formula	theory	remark	result
fluorite-structured PbF2(111)–Ta(110) interface	r2SCAN+rVV10 with HSE06 band edges	the interface didn't stay intact	barrier height Φ_Bn 2.13 eV
AlGaAs2(112) (P-4m2) [zincblende (110)] with an InGaP2(100) (P-4m2) [zincblende (110)] overlayer, lattice match 4	hybrid DFT (HSE06)	not checked against measurements	valence band offset ΔE_v (positive if lower in the substrate) -0.12 eV; conduction band offset ΔE_c (positive if lower in the substrate) -0.09 eV
largely disordered Ru3Ba on amorphous HfO2 with 4.5 O/nm² between them	DFT (r2SCAN)	a learned potential made the glass	work function Φ of the detached electrode 2.706 eV
Al2O3(01-12) (R-3c)/MoO2(001) (P4_2/mnm) interface	r2SCAN+rVV10	this method missed its lab check	total (electronic + ionic) dielectric constant of the film's bulk phase along the interface normal 9.78; optical dielectric constant of the film's bulk crystal along the film normal 3.11
Ti5Si3(10-11) (P6_3/mcm)/PbTiO3(100) (P4mm) interface	r2SCAN+rVV10	-	minimum distance across the interface d_min 1.81 Å; interface dipole (ID) -0.08 eV
BaSrTi2O6(100) (I4mm) [perovskite (110)]/Cu2GeSe3(010) (Cc) interface	r2SCAN+rVV10	-	work of interfacial separation 0.85 J/m²; minimum distance across the interface d_min 1.81 Å; interface dipole (ID) -1.22 eV
Fe(100) (Im-3m)/InGaN2(100) (Pmc2_1) [wurtzite (11-20)] interface	r2SCAN+rVV10	this method failed a lab check: work of separation	work of interfacial separation 2.19 J/m²
GaN(10-10) (P6_3mc) with a BaCO3(001) (Pnma) overlayer	r2SCAN+rVV10 with HSE06 band edges	-	valence band offset ΔE_v (positive if lower in the substrate) -1.35 eV; conduction band offset ΔE_c (positive if lower in the substrate) 1.71 eV